First-principles data

Within LDA on PBEsol geometries, Ti randomly substituted for Zr in ZrN (space group No. 225) (c = 12.0/100 per lattice site, or 24% relative to Zr sites only) is found to have a density of states at the Fermi level of 0.37 states/(eV atom). Within r²SCAN+rVV10, a phosphorus adatom on iron (100) (remark: not checked against measurements) is found to have an adsorption energy from the free atom (negative if bound) of -5.927 eV. Within HSE06 on r²SCAN geometries, an O atom (bonded to 3 In and 1 Zn; to 2 In and 1 Zn without the defect; 2.97 Å from the defect) at an O vacancy with one H 3.1 Å away (charge -1; as H on metal; the missing O was bonded to 3 In; the metals nearest to the vacant site are In at 1.5 Å, In at 2.1 Å, In at 2.4 Å, Zn at 2.4 Å and In at 3.6 Å) in non-crystalline In-Zn oxide of metal composition In:Zn = 2:1 (remark: such values missed their lab check; a learned potential made the glass; it may ionize in a larger cell; metals trap two of the electrons, and in HSE06 such forms are almost never as stable as charge +1; includes a lasting rearrangement of the glass) is found to have a quadrupole coupling C_Q of ¹⁷O of -1.55 MHz. A Ga atom (bonded to 4 O; 3.90 Å from the defect) at interstitial H (charge +1; as a hydroxyl; nearest metals Ga at 2.4 Å, Zn at 2.5 Å, Zn at 2.6 Å, Ga at 2.8 Å and Ga at 3.1 Å) in non-crystalline Ga-Zn oxide of metal composition Ga:Zn = 2:1 was studied in DFT-r2SCAN (remark: not checked against measurements; a learned potential made the glass; without the cell's charged background, about 0.2 eV higher per unit of positive charge; with the core hole its sign may differ), where its initial-state Ga 1s binding-energy shift (relative to its element's mean in the defect-free film) equals 0.08 eV and its initial-state Ga 1s binding-energy shift (relative to the same atom without the defect) equals 0.12 eV. The H interstitial in ZnInGaO4 (space group No. 160) (ordered model, q = +1, n_def = 1×10²⁰ cm⁻³, without phonon-carrier scattering) was studied in PBEsol (partly with r²SCAN force constants) + T-matrix and Boltzmann transport (remark: the same calculation in r2SCAN missed its lab check on dopants that give free carriers; the defect's scattering is probably a little low; the real, disordered material conducts heat much less well; rough, as an atom is too loosely held to be harmonic), where its mean phonon-defect scattering rate (1 THz) equals 2.7 ns⁻¹ and its mean phonon-defect scattering rate (1.5 THz) equals 28 ns⁻¹. A P–Mg defect pair (P_Si–Mg_Si) in beta-Si3N4 (space group No. 176) (lowest-energy structure taken separately for each charge) was studied in DD-r²SCAN (remark: not checked against measurements), where its relaxation volume (charge 0) equals 6.3 Å³. solid La(ptac)3(bipy) (molecular crystal, space group P-1, 2 formula units per primitive cell, hypothetical packing copied from the Ce analogue) was studied in r²SCAN-D4//rev-vdW-DF2 (remark: the same calculation in rev-vdW-DF2 missed its lab check on differences between like compounds), where its static sublimation energy (no vibrations) equals 197.0 kJ/mol, its sublimation enthalpy at 298 K (estimated as the static energy minus 2RT) equals 192.0 kJ/mol and its D4 dispersion part of the static sublimation energy equals 116.7 kJ/mol. Within LAK on r²SCAN geometries, an O atom (bonded to 1 In, 2 Ga and 1 Zn; to 1 In, 1 Ga and 1 Zn without the defect; 3.60 Å from the defect) at an O vacancy holding two H (charge +2; as one H on metal and a hydroxyl; the missing O was bonded to 2 Ga and 2 Zn; nearest metals Zn at 1.5 Å, Ga at 1.9 Å, Zn at 2.2 Å, Ga at 2.3 Å and Ga at 3.3 Å) in amorphous multicomponent oxide with In, Ga and Zn cations in a mole ratio of 1:3:2 (remark: such values missed their lab check; a learned potential made the glass) is found to have a quadrupole coupling C_Q of ¹⁷O of -2.19 MHz. The reaction NH3(g) + H* → NH2* + H2(g) (exchange with a surface group; the molecule's H atom bonds to the surface group's H atom, and the rest of the molecule stays on the surface) at a surface In atom on otherwise bare InN(10-10) (surface supercell of 1.61 nm²) was studied in transition-state theory on rev-vdW-DF2//r²SCAN+rVV10 (remark: not checked against measurements; a lower path may exist), where its log10 of the rate of crossing the barrier in s⁻¹ (from the gas at 1 Torr, per free site, 400 °C) equals 1.2, its log10 of the rate of crossing the barrier in s⁻¹ (from the gas at 1 Torr, per free site, 550 °C) equals 1.6, its log10 of the rate of crossing the barrier in s⁻¹ (from the gas at 1 Torr, per free site, 700 °C) equals 1.9, its log10 of the rate constant of crossing the barrier in s⁻¹ (from the adsorbed state, 400 °C) equals 2.2, its log10 of the rate constant of crossing the barrier in s⁻¹ (from the adsorbed state, 550 °C) equals 4.3 and its log10 of the rate constant of crossing the barrier in s⁻¹ (from the adsorbed state, 700 °C) equals 5.8. Within r²SCAN with HSE06 band edges, Ir on Si's site in ZrSiO4 (space group I41/amd) (remark: a further charge may be stable) is found to have a highest stable charge of 3 e and a lowest stable charge of -5 e. An O atom (bonded to 2 In and 2 Zn; 2.60 Å from the defect) at interstitial H (charge -1; as H on metal; nearest metals In at 1.8 Å, In at 1.9 Å, Zn at 2.9 Å, Zn at 3.0 Å and Zn at 3.2 Å) in non-crystalline In-Zn oxide of metal composition In:Zn = 1:1 was studied in DFT-r2SCAN (remark: such values missed their lab check; a learned potential made the glass; usually not the lowest form at this charge), where its quadrupole coupling C_Q of ¹⁷O equals 1.58 MHz and its field-gradient asymmetry η equals 0.19. initially bare Si(111), with adatoms and rest atoms (2×2), after adsorbing 5.2 F per nm² (1.53 nm² cell) was studied in r²SCAN+rVV10 (remark: a rebuilt layer, which a real surface needn't reach), where its mean Bader charge (added F bonded to 1 Si) equals -0.87 e and its mean F-Si bond length (added F bonded to 1 Si) equals 1.600 Å. Within PBEsol on HSE06 geometries, Cu incorporated on the Mg sublattice in MgO (charge 0, spin 1/2, about D4h symmetry, nucleus: Cu with 6 O at 2.03 to 2.16 Å, part of the defect and with the most spin) (remark: transition-metal guests' couplings missed their lab check; the orbital term is left out, and may be large) is found to have an axial ⁶³Cu hyperfine coupling b (A∥ = a + 2b) of 235 MHz. Within HSE06 on r²SCAN geometries, an O atom (bonded to 1 Ga and 2 Zn; 2.64 Å from the defect) at an O vacancy with one H 4.3 Å away (charge -1; as H on metal; the missing O was bonded to 2 In and 2 Zn; the metals nearest to the vacant site are In at 1.7 Å, Zn at 1.9 Å, Zn at 2.0 Å, Zn at 2.6 Å and Zn at 3.3 Å) in amorphous multicomponent oxide with In, Ga and Zn cations in a mole ratio of 1:1:2 (remark: such values missed their lab check; a learned potential made the glass; it may ionize in a larger cell; metals trap two of the electrons, and in HSE06 such forms are almost never as stable as charge +1; includes a lasting rearrangement of the glass) is found to have a quadrupole coupling C_Q of ¹⁷O of -4.58 MHz. The Cr interstitial in WN (space group No. 221) was studied in optB86b-vdW on r²SCAN geometries (remark: not checked against measurements), where its solution energy (against bulk Cr) equals -0.54 eV. C2H4 adsorbed on GaN(0001), with OH on three in four of the top Ga atoms and H2O on the rest (coverage 0.95 per nm², intact) was studied in rev-vdW-DF2//r²SCAN+rVV10 (remark: not checked against measurements; the slab has an unscreened polarization field; the surface is metastable, as it has a lower form), where its adsorption energy (negative if bound) equals -0.26 eV. Within r²SCAN+rVV10 on r²SCAN geometries, one impact of a neutral 4 eV Xe atom on clean Pt(111) (incidence angle 45° from the surface normal, impact parameters 1.61 and 0.84 Å to two top-layer Pt atoms, slab at 0 K, at peak force on the projectile) (remark: not checked against measurements; one trajectory, not a mean) is found to have a potential energy (relative to the slab at rest and the projectile far away) of 1.06 eV. A vacancy–Bi defect pair (V_Ge–Bi_Ge) in Ge (at the measured lattice, charge -2, spin 1/2, about Cs symmetry, nucleus: Ge with 4 Ge at 2.45 to 2.46 Å, 4.26 Å from the atom with the most spin, mean of 2 alike) was studied in PBEsol on HSE06 geometries (remark: probably depends on the cell's size; sensitive to the k-mesh; the isotropic part lacks core polarization), where its isotropic ⁷³Ge hyperfine coupling a equals -3.58 MHz and its axial ⁷³Ge hyperfine coupling b (A∥ = a + 2b) equals -0.96 MHz. Within LC-ωPBE-D3(BJ)/SMD//B3LYP-D4, Si-O bond breaking by F⁻(aq) in SiO2 modeled as a Si(OH)3-OSi(OH)2F cluster (1 M etchant, 3 more waters treated explicitly, associative channel) (remark: this method missed its lab check) is found to have a Gibbs energy barrier at 25 °C (largest rise from the reactants or any minimum reached first) of 53.2 kJ/mol and a log10 of the Eyring rate per bond in s⁻¹ (25 °C, 1 mol/L of etchant) of 3.5. An O atom (bonded to 2 In and 2 Ga at 1.94 to 2.24 Å) in amorphous multicomponent oxide with In, Ga and Zn cations in a mole ratio of 3:1:1 (sample 7, generated by quenching, no defect introduced) was studied in HSE06 on r²SCAN geometries (remark: such values missed their lab check; a learned potential made the glass), where its quadrupole coupling C_Q of ¹⁷O equals 1.85 MHz. Within rev-vdW-DF2//r²SCAN+rVV10, the reaction O(surface) + F2(g) → 2 F(surface) + 1/2 O2(g) on initially bare hexagonal La2O3(0001), after replacing 0.8 O per nm² by 2 F each (1.20 nm² cell) (remark: not checked against measurements) is found to have a mean reaction energy (from zero up to this coverage) of -5.19 eV. Within G0W0@ωB97X-D3(BJ)//ωB97X-D3(BJ), gaseous Rh(CO)3 (name: tricarbonylrhodium) (remark: not checked against measurements) is found to have a binding energy of occupied level 7 (counted from the highest, with levels of like energy grouped) of 10.1 eV, a binding energy of occupied level 8 (counted from the highest, with levels of like energy grouped) of 10.3 eV, a binding energy of occupied level 9 (counted from the highest, with levels of like energy grouped) of 14.7 eV, a binding energy of occupied level 10 (counted from the highest, with levels of like energy grouped) of 15.9 eV, a binding energy of occupied level 11 (counted from the highest, with levels of like energy grouped) of 16.3 eV and a binding energy of occupied level 12 (counted from the highest, with levels of like energy grouped) of 16.6 eV. Within PBE0-D3(BJ)//ωB97X-D3(BJ), the gas-phase protolysis Sn(CH3)3(NH2) + NH3 → Sn(CH3)2(NH2)2 + CH4 is found to have a reaction enthalpy at 298 K of -22.6 kJ/mol. C2H4 bound to the Si-terminated (210) face of HfSi (unit cell with b < c < a) was studied in r²SCAN+rVV10//rev-vdW-DF2 (remark: the same calculation in rev-vdW-DF2 missed its lab check), where its adsorption energy (negative if bound) equals -0.89 eV and its formation energy (against CH4(g) and H2(g)) equals 1.73 eV.